elementary step CH3CH(CH3)NH* → CH3CH(CH3)N* + H* on the Al/Cu-terminated η2-CuAl(001) surface, with cell axes ordered b < c < a by RPBE//rev-vdW-DF2 (remark: not checked against measurements) -> energy of reaction with all species adsorbed separately 0.93 eV
bond-breaking step O3* → O2* + O* on oxygen-precovered iridium (211), 9.1 O nm⁻², 1.09 nm² surface supercell by harmonic transition-state theory on r2SCAN+rVV10//rev-vdW-DF2 (remark: the same calculation in rev-vdW-DF2 missed its lab check on clean surfaces' barriers; the layer rearranges into a higher form than its reference, and a lower one may exist; an adsorbed state may be short-lived; it may split as it lands; the layer has a lower arrangement that the search missed; the search may have missed a lower arrangement of the layer; no saddle, as the path falls straight to the products) -> log10 of the forward rate coefficient in s⁻¹ at 200 °C 10.0, log10 of the forward rate coefficient in s⁻¹ at 300 °C 10.4, log10 of the forward rate coefficient in s⁻¹ at 400 °C 10.7
bare Rh(111), ordered monolayer of C6H6O (R-OH → RO* + ½ H2, R = phenyl), 4.02 molecules per nm², 2 per cell by rev-vdW-DF2 (remark: this kind of calculation missed its lab check; such changes were mostly too negative; a ring has leant over, and binds through its carbons) -> coating-induced work function change -0.91 eV
wurtzite GaN [P6_3mc], Be substituting for Ga next to F substituting for N, ground-state structure at each charge state q by r2SCAN meta-GGA (remark: not checked against measurements) -> lowest principal elastic dipole moment at charge -1 and EF = Ev (positive sign: defect expands the lattice) -13.3 eV, intermediate principal value of the force dipole tensor (elastic dipole, positive for dilation of the crystal) in the -1 charge state, EF at the valence band top -1.4 eV, highest elastic dipole principal value for the defect with charge -1, Fermi level at the top of the valence band (expansion positive) 6.6 eV
OH-terminated amorphous InGaZnO4 (6.9 OH nm⁻²), band of the antisymmetric Si-Cl stretch of Cl bonded to Si (3 modes per cell) at the reacting site after the step O-H* + Si2Cl6 → O-Si(SiCl3)Cl2* + HCl (SiCl3 = trichlorosilyl), 1.2 nm² supercell by r2SCAN+rVV10 (remark: not checked against measurements; one small patch, and a learned potential made the glass; the product may have lower forms) -> infrared intensity per cell for polarization perpendicular to the surface 21 km/mol
hydroxylated (0001) surface of α-Al2O3 with a bridging OH density of 15.3 nm⁻², surface O atom (bonded to H and 2 Al, and to Fe of the adsorbate; donating 2 H bonds to O; 0.1 Å above the adsorbate-free surface's top heavy atom) beside the adsorbed product of the step Fe(CO)5 → Fe(CO)4* + CO, adsorbate coverage of 0.73 per nm² by PBEsol ΔSCF on r2SCAN+rVV10 geometries (remark: its lab check passed, but had no case like this; the product may have lower forms; less sure, as electrons probably drifted into a level that the hole pulls down) -> EB(O 1s) (adsorbate-free surface E_vac = 0, calibrated to one experimental line) 535.93 eV, O 1s CLS relative to the substrate component 1.59 eV
a shorted capacitor of polar (Pca21) HfO2 (001) between Mo(110) electrodes, 8 cation planes thick, bcc Mo strained to fit the film, abrupt single-domain model, polarization counted from cubic fluorite, with 1/2 O added and 1/2 H added for each outermost cation at its top interface, polarized away from the top interface by r2SCAN+rVV10 (remark: not checked against measurements) -> electric field across the film thickness (negative when opposing the polarisation) 2.3 MV/cm
bare Mo(110), one impact of a neutral 50 eV Ar atom, incident along the normal, on a line that passes 1.56 Å from Mo at the top and 1.68 Å from Mo at the top, slab at 0 K, depths below the host's highest atom, negative above it by r2SCAN molecular dynamics (remark: one trajectory, not a mean) -> projectile kinetic energy Ek at time 134 fs 6.62 eV
non-crystalline In-Zn oxide of metal composition In:Zn = 1:3, Zn atom (bonded to 4 O; 3.54 Å from the defect) at an O vacancy holding one H (charge +1; as H on metal; the missing O was bonded to 1 In and 3 Zn; nearest metals Zn at 2.0 Å, Zn at 2.1 Å, In at 2.4 Å, Zn at 2.8 Å and Zn at 3.4 Å) by r2SCAN meta-GGA (remark: such values missed their lab check; a learned potential made the glass) -> C_Q(⁶⁷Zn) 22.7 MHz, quadrupole asymmetry parameter η 0.56
amorphous phase of In-Ga-Zn-O with 1:3:2 cation stoichiometry, Ga atom (with a share of the trapped electrons; neighbours O at 1.86, 1.90, 1.91 and 2.10 Å; nearest metal In at 2.74 Å; 1.76 Å from the defect) at an O vacancy (charge 0; the missing O was bonded to 1 In and 2 Ga; nearest metals Ga at 1.8 Å, In at 1.8 Å, Ga at 2.8 Å, Ga at 3.3 Å and Zn at 3.3 Å) by r2SCAN meta-GGA (remark: such values missed their lab check; a learned potential made the glass) -> gallium-71 quadrupolar coupling C_Q 22.4 MHz, quadrupole asymmetry parameter η 0.79
gaseous Co(CO)(NO)(py), name: carbonyl(nitrosyl)(pyridine)cobalt by PBE0-D3(BJ)//ωB97X-D3(BJ) (remark: not checked against measurements) -> vertical ionization potential 6.51 eV, IE_ad 6.32 eV, vertical EA 0.74 eV, adiabatic electron affinity Eea 1.07 eV, vertical detachment energy of the anion 1.25 eV
ZrO2:(Y,Cl) in the polar Pca2₁ phase, 3.12% cation-site Y and 1.56% anion-site Cl, unstressed, one Zr31YO63Cl special quasi-random structure, single-domain, long axis labelled 1, positive 3 along the polarization relative to the fluorite parent phase by DFT-LDA (remark: not checked against measurements) -> elastic stiffness coefficient c11 (Voigt notation) 390 GPa, elastic stiffness coefficient c22 (Voigt notation) 376 GPa, elastic stiffness coefficient c33 (Voigt notation) 356 GPa, elastic stiffness coefficient c23 (Voigt notation) 127 GPa, elastic stiffness coefficient c13 (Voigt notation) 121 GPa, elastic stiffness coefficient c12 (Voigt notation) 162 GPa
2H-MoS2 [P63/mmc], F on S's site next to O on S's site, 2H polytype, at the measured lattice, charge -1, Cs symmetry, local vibrational mode: the highest of 4 by RPBE -> harmonic wavenumber ν̃ 509 cm^-1
a free-standing (100) film of 8 cation layers cut from tetragonal (P42/nmc) HfO2, indexed on a 3.6 × 3.6 × 5.2 Å cell, with 4 H2O taken up on each face per 37 Å² cell by r2SCAN+rVV10 (remark: not checked against measurements; it may have no barrier to the lower form; some molecules are loosely bound and turn easily; sensitive to the arrangement of H; only metastable) -> avg. bond length of OH bound to 3 cations (lower-E_vac face) 2.29 angstrom, mean net charge per OH from Bader analysis (bound to 3 cations, lower-vacuum-level face) -0.70 e
amorphous phase of In-Ga-Zn-O with 2:1:3 cation stoichiometry, O atom (bonded to 2 In and 1 Ga at 1.86 to 2.22 Å), defect-free quenched configuration #4 by LAK on r2SCAN geometries (remark: such values missed their lab check; a learned potential made the glass) -> C_Q(¹⁷O) 3.59 MHz
ZB GaAs, Cu substituting for Ga next to a H interstitial defect, charge -1, C3v symmetry, local vibrational mode: the highest of 2, mainly a stretch of As-H by PBEsol at r2SCAN's lattice (remark: rough, as the stretch pulls hard on its neighbours) -> harmonic vibrational frequency (64-site supercell, single k-point) 1939 cm^-1